Computed values

## hydroxylated α-cristobalite SiO<sub>2</sub>(101) (single silanols, 4.9 OH/nm²), band of the O-H stretch of hydrogen-bonded OH bonded to Si (the lower in wavenumber of 2 such; one mode per cell) at the reacting site after the step Ru(chd)(CO)3 → Ru(chd)(CO)2* + CO (chd = 1,3-cyclohexadiene), cell area 1.6 nm²
rev-vdW-DF2 results
remark: not checked against measurements; the product may have lower forms
IR intensity per cell with the field normal to the surface: 160 km/mol

## otherwise H-terminated Si(110), band of the symmetric Ga-Cl stretch of Cl bonded to Ga (mixed with the Si-Ga stretch of Ga bonded to two Cl and Si; motion of the slab's own bonds; one mode per cell) at the reacting site after the step GaCl3(g) → GaCl2* + Cl* (at two bonded surface atoms (bare Si and bare Si)), cell area 1.3 nm²
GGA-PBEsol results
remark: not checked against measurements; the product may have lower forms; less sure, as it couples to atoms that were held; rough, from few k-points
integrated IR absorption intensity per cell, summed over both in-plane polarisations: 52 km/mol

## OH-terminated amorphous InGaZnO<sub>4</sub> (6.9 OH nm⁻²), band of the symmetric Si-Cl stretch of Cl bonded to Si (mixed with the skeletal bend at Si bonded to two Cl, O and Si; the 3rd highest in wavenumber of 3 such; one mode per cell) at the reacting site before the step O-H* + O-Si(SiCl3)Cl2* → (O)2Si(SiCl3)Cl* + HCl (earlier: Si2Cl6 binds at O-H and loses Cl as HCl; SiCl3 = trichlorosilyl), cell area 1.2 nm²
GGA-PBEsol results
remark: not checked against measurements; one small patch, and a learned potential made the glass
IR intensity per cell with the field normal to the surface: 17 km/mol

## (0001) surface of β-Si<sub>3</sub>N<sub>4</sub> bearing 6.0 NH<sub>2</sub> and 6.0 NH per square nanometer, band of the C-C stretch of CH bonded to two C (mixed with the Si-C stretch of C bonded to two C and Si; bend of CH bonded to two C; the 3rd highest in wavenumber of 3 such; one mode per cell) at the reacting site after the step N-H* + SiPh(OMe)3 → N-SiPh(OMe)2* + MeOH, cell area 1.5 nm²
GGA-PBEsol results
remark: not checked against measurements; the product may have lower forms; rough, from few k-points
integrated IR absorption intensity per cell, summed over both in-plane polarisations: 41 km/mol

## hydroxylated (001)-oriented monoclinic HfO<sub>2</sub> surface with 7.6 × 10¹⁴ bridging OH/cm², band of the antisymmetric Hf-O stretch of O bonded to three Hf (mixed with the skeletal bend at Hf bonded to three Cl and three O; the lower in wavenumber of 2 such; one mode per cell) at the reacting site before the step O-H* + O-HfCl3* → (O)2HfCl2* + HCl (earlier: HfCl4 binds at O-H and loses Cl as HCl; one surface proton had also moved), cell area 1.1 nm²
rev-vdW-DF2 results
remark: not checked against measurements; less sure, as it couples to atoms that were held
IR intensity per cell with the field normal to the surface: 15 km/mol